First-principles data

hexagonal Hf6CoSe2 (P-62m, hexagonal) by HSE06 hybrid DFT => calculated band gap Eg 0.00 eV